First-principles data

zinc-blende GaP (F-43m), Co on Ga's site, in its lowest form at each charge by DD-r2SCAN (remark: not checked against measurements) → (0/−) defect level above the top of the valence band 0.21 eV, d(ET − EV)/dp, 0/-1 level 5 meV/GPa, pressure coefficient of the (0/-1) transition level relative to the conduction band, as depth below the CBM -23 meV/GPa [expt.: GaP (F-43m): defect level above the valence band 0.41 eV (for Co, deep acceptor)]
amorphous form of InGaZnO4, O atom (of a hydroxyl; neighbours Zn at 1.96 Å (which has 4 O), Zn at 2.14 Å (5 O), Ga at 2.30 Å (6 O); H at 0.983 Å; 0.98 Å from the defect) at interstitial H (charge +1; as a hydroxyl; nearest metals Ga at 2.5 Å, Zn at 2.5 Å, Zn at 2.7 Å, Ga at 2.8 Å and Ga at 3.0 Å), spectrum broadened by 1 eV, photon energies calibrated using the experimental ZnO peak by r2SCAN with half a core hole (remark: not checked against measurements; a learned potential made the glass; includes a lasting rearrangement of the glass) → peak absorption cross section at the oxygen K edge (1st peak out of 3) 0.88 Mb, O K-edge XANES peak height (absolute cross section, 2nd of 3 peaks) 1.33 Mb, maximum cross-section of the 3rd of 3 peaks in the O K-edge absorption spectrum 0.46 Mb